Simulation summary

Task: estimate the r2SCAN + Landauer transport result for the asymmetric 33.6° grain boundary (-2 -13 5)/(-3 -3 2) (Σ33) in bcc Mo (remark: this method missed its lab check).
Answer: AR 0.838 fΩ m², average reflection probability R for electrons incident from the (-2 -13 5) grain 50.8 %, average reflection probability R for electrons incident from the (-3 -3 2) grain 50.1 % and areal Landauer conductance 0.6017 ×10¹⁵ S/m²

Task: estimate the PBEsol + Landauer transport result for 7.9 S atoms per nm² between two CsCl-type RuAl(110) crystals (stack order bottom → top, close-packed rows ∥) (remark: the same calculation in r2SCAN missed its lab check on sharp joins of pure metals; an idealized interface).
Answer: AR 2.75 fΩ m², average electron reflection coefficient 78.9 % and areal Landauer conductance 0.2873 ×10¹⁵ S/m²

Q: What does PBEsol + Landauer transport give for the rock-salt TiN(001) / L12 Al3Sc(111) junction (lowest layer listed first, 10 and 3 surface cells matched, strain within 1.8%, close-packed rows parallel) (remark: the same calculation in r2SCAN missed its lab check on sharp joins of pure metals; an idealized interface)?
A: The AR is 2.74 fΩ m², the average electron backscattering probability at the interface for incidence from the lower TiN is 78.2 %, the average electron reflection probability on incidence from the upper Al<sub>3</sub>Sc is 55.1 % and the areal Landauer conductance is 0.2437 ×10¹⁵ S/m².

Task: estimate the r2SCAN + Landauer transport result for the (105)[010] symmetric tilt grain boundary in C11b MoSi2 (remark: this method missed its lab check on pure metals' clean boundaries; sensitive to the cell, as the crystal has few channels; may not be converged).
Answer: AR 12.6 fΩ m², average electron reflection coefficient 63.1 % and areal Landauer conductance 0.05018 ×10¹⁵ S/m²

Q: What does PBEsol + SOC + Landauer transport give for the fcc Ir(111)/bcc Ta(110)/fcc Ir(111) trilayer with a spacer 7 atomic planes thick (stacking sequence from the bottom, 6:5:6 surface-cell match, coherency strain at most 0.9%, relative azimuthal rotation of close-packed rows between neighbours 19° then 19°, twin relationship between the leads) (remark: the same calculation in r2SCAN missed its lab check on sharp joins of pure metals; an idealized interface)?
A: The AR is 1.51 fΩ m², the average electron reflection coefficient is 73.1 % and the areal Landauer conductance is 0.4853 ×10¹⁵ S/m².

Task: estimate the PBEsol + Landauer transport result for the fcc Ir(111) / 1 atomic plane of hcp Ru(0001) / fcc Ir(111) junction (listed from the bottom up, strained by up to 0.4%, close-packed rows parallel, the two leads twinned) (remark: the same calculation in r2SCAN missed its lab check on sharp joins of pure metals; an idealized interface).
Answer: AR 0.203 fΩ m², average electron reflection coefficient 28.0 % and areal Landauer conductance 1.382 ×10¹⁵ S/m²

Q: What does PBEsol + Landauer transport give for the [110]-axis ATGB with a 90.0° tilt angle and (-1 1 0)/(0 0 -1) boundary planes in CsCl-structure NiAl (remark: the same calculation in r2SCAN missed its lab check on pure metals' clean boundaries; a form of nearly equal energy has another resistance)?
A: The AR is 0.733 fΩ m², the average reflection probability R for electrons incident from the (-1 1 0) grain is 43.6 %, the average reflection probability R for electrons incident from the (0 0 -1) grain is 41.5 % and the areal Landauer conductance is 0.5803 ×10¹⁵ S/m².

Task: estimate the LAK + Landauer transport result for the bcc Mo(110) / fluorite PtAl2(110) junction (bottom-to-top order, 14:4 surface-cell match, maximum strain 2.5%, 14° twist between close-packed rows of successive crystals) (remark: the same calculation in r2SCAN missed its lab check on sharp joins of pure metals; an idealized interface).
Answer: AR 1.69 fΩ m², average probability that an electron coming from the lower Mo is reflected 66.8 %, average electron reflection probability on incidence from the upper PtAl<sub>2</sub> 58.7 % and areal Landauer conductance 0.3716 ×10¹⁵ S/m²

Q: What does LAK + Landauer transport give for the Σ73 (981)[-111] symmetric tilt grain boundary in fcc Al (remark: the same calculation in r2SCAN missed its lab check; a lower structure may exist; may depend on the cell's size)?
A: The AR is 0.231 fΩ m², the average electron reflection coefficient is 23.7 % and the areal Landauer conductance is 1.022 ×10¹⁵ S/m².

Task: estimate the PBEsol + Landauer transport result for the sigma-3 asymmetric tilt grain boundary (55-1)/(117) with tilt axis [1-10] in fcc Rh (remark: the same calculation in r2SCAN missed its lab check).
Answer: AR 0.313 fΩ m², average reflection probability R for electrons incident from the (55-1) grain 41.2 %, average reflection probability R for electrons incident from the (117) grain 43.0 % and areal Landauer conductance 1.346 ×10¹⁵ S/m²

Q: What does PBEsol + Landauer transport give for the fcc Rh(111) / MnP-type NiSi(010) junction (listed from the bottom up, matched at 23:5 surface cells, strained by up to 0.4%, each crystal's close-packed rows turned from the last one's by 3°) (remark: the same calculation in r2SCAN missed its lab check on sharp joins of pure metals; an idealized interface; a lower structure may exist)?
A: The AR is 1.13 fΩ m², the average probability that an electron coming from the lower Rh is reflected is 79.6 %, the average electron reflection probability on incidence from the upper NiSi is 22.1 % and the areal Landauer conductance is 0.4491 ×10¹⁵ S/m².

Q: What does r2SCAN + Landauer transport give for the CsCl-type NiAl(110) / about 10 Å of melt-quenched W2C / CsCl-type NiAl(110) junction (average over 3 small realizations, bottom layer first, close-packed rows parallel) (remark: this method missed its lab check on sharp joins of pure metals; a learned potential made the glass; the film is partly ordered)?
A: The AR is 2.90 fΩ m².

Task: estimate the PBEsol + SOC + Landauer transport result for the Σ57 (227)[1-10] symmetric tilt grain boundary in fcc Ir (remark: the same calculation in r2SCAN missed its lab check; may include another fault beside the boundary).
Answer: AR 0.487 fΩ m², average electron reflection coefficient 48.6 % and areal Landauer conductance 0.9984 ×10¹⁵ S/m²

Q: What does r2SCAN + Landauer transport give for the C54-TiSi<sub>2</sub>(001)/Cl (11.9 nm⁻²)/C54-TiSi<sub>2</sub>(001) junction (stack given bottom-up, no twist between close-packed rows, shortest axis a, longest axis c) (remark: this method missed its lab check on sharp joins of pure metals; an idealized interface; a lower structure may exist)?
A: The AR is 85.4 fΩ m², the average electron reflection coefficient is 97.9 % and the areal Landauer conductance is 0.01146 ×10¹⁵ S/m².

Task: estimate the PBEsol + SOC + Landauer transport result for the bcc W(110)/Ta-terminated rocksalt TaN(111)/bcc W(110) heterostructure with a TaN thickness of 7 atomic planes (bottom/middle/top, surface cell ratio 6:5:6, ε<sub>max</sub> = 1.3%, in-plane rotation of close-packed rows between adjacent crystals 19° (lower interface), 19° (upper interface)) (remark: the same calculation in r2SCAN missed its lab check on sharp joins of pure metals; an idealized interface).
Answer: AR 3.11 fΩ m², average electron reflection coefficient 69.9 % and areal Landauer conductance 0.2245 ×10¹⁵ S/m²

Task: estimate the PBEsol + Landauer transport result for the Σ61 (650)[001] symmetric tilt grain boundary in fcc Cu (remark: the same calculation in r2SCAN missed its lab check; a lower structure may exist; may depend on the cell's size).
Answer: AR 0.0508 fΩ m², average electron reflection coefficient 5.62 % and areal Landauer conductance 1.106 ×10¹⁵ S/m²

Q: What does PBEsol + Landauer transport give for the asymmetric 33.6° grain boundary (-2 -13 5)/(-3 -3 2) (Σ33) in fcc Au (remark: the same calculation in r2SCAN missed its lab check; a form of nearly equal energy has another resistance)?
A: The AR is 0.318 fΩ m², the average reflection probability R for electrons incident from the (-2 -13 5) grain is 23.4 %, the average reflection probability R for electrons incident from the (-3 -3 2) grain is 19.9 % and the areal Landauer conductance is 0.6794 ×10¹⁵ S/m².

Q: What does PBEsol + SOC + Landauer transport give for the hcp Ru(0001) / P-3m1 Pt2Al3(11-20) junction (lowest layer listed first, 12 and 2 surface cells matched, strain within 2.1%, close-packed rows parallel) (remark: the same calculation in r2SCAN missed its lab check on sharp joins of pure metals; an idealized interface)?
A: The AR is 2.43 fΩ m², the average probability that an electron coming from the lower Ru is reflected is 83.9 %, the average electron reflection probability on incidence from the upper Pt<sub>2</sub>Al<sub>3</sub> is 44.7 % and the areal Landauer conductance is 0.2648 ×10¹⁵ S/m².

Q: What does PBEsol + Landauer transport give for the Rh/TiN/Rh sandwich with fcc (111) metal and a 2-plane B1 TiN(001) interlayer (bottom layer first, near-coincidence cell with 16, 11 and 16 surface unit cells, strain no more than 1.6%, twist angles between neighbouring crystals' close-packed directions θ<sub>1</sub> = 4°, θ<sub>2</sub> = 4°, parallel lead orientations (no twin)) (remark: the same calculation in r2SCAN missed its lab check on sharp joins of pure metals; an idealized interface)?
A: The AR is 1.63 fΩ m², the average electron reflection coefficient is 78.3 % and the areal Landauer conductance is 0.4806 ×10¹⁵ S/m².

Task: estimate the PBEsol + SOC + Landauer transport result for the Σ41 (540)[001] symmetric tilt grain boundary in CsCl-type IrAl (remark: the same calculation in r2SCAN missed its lab check on pure metals' clean boundaries; a lower structure may exist; the boundary changed form in its last relaxation; may not be converged).
Answer: AR 4.83 fΩ m², average electron reflection coefficient 59.7 % and areal Landauer conductance 0.1236 ×10¹⁵ S/m²

Task: estimate the PBEsol + Landauer transport result for the (-3 -2 3)/(-1 -3 8) asymmetric boundary (misorientation angle 32°) in CuAl<sub>2</sub> (θ) (remark: the same calculation in r2SCAN missed its lab check on pure metals' clean boundaries).
Answer: AR 0.899 fΩ m², average reflection probability R for electrons incident from the (-3 -2 3) grain 46.1 %, average reflection probability R for electrons incident from the (-1 -3 8) grain 50.8 % and areal Landauer conductance 0.5392 ×10¹⁵ S/m²

Q: What does LAK + Landauer transport give for the Σ5 (430)/(100)[001] asymmetric tilt grain boundary in bcc Ta (remark: the same calculation in r2SCAN missed its lab check)?
A: The AR is 0.872 fΩ m², the average reflection probability R for electrons incident from the (430) grain is 58.6 %, the average reflection probability R for electrons incident from the (100) grain is 59.7 % and the areal Landauer conductance is 0.6782 ×10¹⁵ S/m².

Task: estimate the LAK + Landauer transport result for the fcc Cu(111) / 4 atomic planes of W2N (fcc metal with ordered N in half of its octahedral holes)(001) / fcc Cu(111) junction (stacking sequence from the bottom, 10:3:10 surface-cell match, coherency strain at most 1.4%, relative azimuthal rotation of close-packed rows between neighbours 14° then 14°, twin relationship between the leads) (remark: the same calculation in r2SCAN missed its lab check on sharp joins of pure metals; an idealized interface).
Answer: AR 2.14 fΩ m², average electron reflection coefficient 70.5 % and areal Landauer conductance 0.3290 ×10¹⁵ S/m²

Q: What does PBEsol + Landauer transport give for the hcp Ru(0001) / Rh2Si-terminated MnP-type RhSi(101) junction (listed from the bottom up, matched at 12:3 surface cells, strained by up to 2.1%, close-packed rows parallel) (remark: the same calculation in r2SCAN missed its lab check on sharp joins of pure metals; an idealized interface; sensitive to the cell, as the crystal has few channels)?
A: The AR is 5.43 fΩ m², the average probability that an electron coming from the lower Ru is reflected is 92.7 %, the average electron reflection probability on incidence from the upper RhSi is 38.6 % and the areal Landauer conductance is 0.1209 ×10¹⁵ S/m².

Task: estimate the PBEsol + SOC + Landauer transport result for the fcc Ir(111)/MnP-type NiSi(010) interface (bottom-to-top order, 13:3 surface-cell match, maximum strain 2.6%, 3° twist between close-packed rows of successive crystals) (remark: the same calculation in r2SCAN missed its lab check on sharp joins of pure metals; an idealized interface).
Answer: AR 1.33 fΩ m², average probability that an electron coming from the lower Ir is reflected 77.7 %, average electron reflection probability on incidence from the upper NiSi 28.5 % and areal Landauer conductance 0.4001 ×10¹⁵ S/m²

Task: estimate the r2SCAN + Landauer transport result for the Si-terminated fluorite CoSi2(111) / 3 atomic planes of Ta-terminated rock-salt TaN(111) / Si-terminated fluorite CoSi2(111) junction (bottom layer first, near-coincidence cell with 9, 13 and 9 surface unit cells, strain no more than 0.4%, twist angles between neighbouring crystals' close-packed directions θ<sub>1</sub> = 14°, θ<sub>2</sub> = 14°, parallel lead orientations (no twin)) (remark: this method missed its lab check on sharp joins of pure metals; an idealized interface).
Answer: AR 2.77 fΩ m², average electron reflection coefficient 69.6 % and areal Landauer conductance 0.2511 ×10¹⁵ S/m²

Task: estimate the r2SCAN + Landauer transport result for fcc-Ag GB Σ17(334) (symmetric tilt about [1-10]) (remark: this method missed its lab check; a lower structure may exist; may depend on the cell's size; the boundary changed form in its last relaxation).
Answer: AR 0.102 fΩ m², average electron reflection coefficient 8.13 % and areal Landauer conductance 0.7942 ×10¹⁵ S/m²

Task: estimate the LAK + Landauer transport result for the fcc Cu(111) / 7 atomic planes of Ta-terminated rock-salt TaN(111) / 3 atomic planes of bcc Ta(110) / fcc Cu(111) junction (listed from the bottom up, matched at 19:13:14:19 surface cells, strained by up to 3.9%, each crystal's close-packed rows turned from the last one's by 10° then 16° then 7°, the two leads aligned) (remark: the same calculation in r2SCAN missed its lab check on sharp joins of pure metals; an idealized interface).
Answer: AR 3.54 fΩ m², average electron reflection coefficient 79.8 % and areal Landauer conductance 0.2252 ×10¹⁵ S/m²

Task: estimate the LAK + Landauer transport result for the bcc Mo(110) / D513 Cu2Al3(11-20) junction (listed from the bottom up, matched at 11:2 surface cells, strained by up to 2.3%, each crystal's close-packed rows turned from the last one's by 9°) (remark: the same calculation in r2SCAN missed its lab check on sharp joins of pure metals; an idealized interface; a lower structure may exist).
Answer: AR 2.35 fΩ m², average probability that an electron coming from the lower Mo is reflected 76.6 %, average electron reflection probability on incidence from the upper Cu<sub>2</sub>Al<sub>3</sub> 51.7 % and areal Landauer conductance 0.2730 ×10¹⁵ S/m²

Task: estimate the PBEsol + Landauer transport result for the Al-rich antiphase boundary on (1 0 0) with displacement vector 1/2[1 -1 1] in CsCl-type OsAl (remark: the same calculation in r2SCAN missed its lab check on pure metals' clean boundaries).
Answer: AR 2.89 fΩ m², average electron reflection coefficient 78.4 % and areal Landauer conductance 0.2715 ×10¹⁵ S/m²

Q: What does LAK + Landauer transport give for the C40 NbSi2(0001) / 4 atomic planes of hcp Ru(0001) / C40 NbSi2(0001) junction (bottom-to-top order, commensurate at 1:3:1 surface unit cells, ≤1.6% strain, close-packed directions aligned) (remark: the same calculation in r2SCAN missed its lab check on sharp joins of pure metals; an idealized interface)?
A: The AR is 6.26 fΩ m², the average electron reflection coefficient is 67.9 % and the areal Landauer conductance is 0.1084 ×10¹⁵ S/m².

Task: estimate the PBEsol + Landauer transport result for the asymmetric 87° grain boundary (1 -1 4)/(-1 1 -1) in L10 TiAl (remark: the same calculation in r2SCAN missed its lab check on pure metals' clean boundaries; a form of nearly equal energy has another resistance; without spin, though a magnetic state lies lower).
Answer: AR 1.69 fΩ m², average reflection probability R for electrons incident from the (1 -1 4) grain 56.5 %, average reflection probability R for electrons incident from the (-1 1 -1) grain 60.5 % and areal Landauer conductance 0.3467 ×10¹⁵ S/m²